First-principles data

With HSE06 hybrid DFT, we obtain for Pt2Se3 (Cmcm) a computed band gap of 0.00 eV.
Calculations on PSe₃Te (P2₁/m, No. 11) (at 6 GPa) with GGA-PBEsol yield an optical reflectivity at a wavelength of 589 nm of 48.98 %, a refractive index n (λ = 589 nm) of 3.265, an extinction coefficient κ (λ = 589 nm) of 2.721, a refractive index n (λ = 193 nm) of 0.937 and an extinction coefficient κ (λ = 193 nm) of 2.145.
With mBJ, we obtain for Sn2AlTaO6 (R-3) a harmonic mean of the directional hole effective masses of 0.486 mₑ.
Calculations on Co₄GePtSi₄V₂ (I4mm, No. 107) (at 7.5 GPa) with r2SCAN meta-GGA yield a net magnetic moment μ of 0.26 μB per atom.
With r²SCAN+SOC, we obtain for Ta₈Pb intermetallic (I4/mmm, No. 139) a cell volume per atom of 18.7 Å³ per atom.
With HISS, we obtain for C₃₄H₂₀F₄O₂ (P-1, No. 2) (at 1.5 GPa) a computed lowest direct band-gap energy E_dir of 1.722 eV.
Calculations on CGeHfNb (P-3m1, No. 164) with SOGGA yield a DOS near E_F (about ±0.2 eV) of 0.359 states/eV per atom.
With B3PW91, we obtain for ordered Sn₂CdS₁.₅Te₁.₅ (P2/m, No. 10) (on the lattice of Sn4Ge2S3Te3) (remark: doubtful) a computed lowest direct band-gap energy E_dir of 0.652 eV.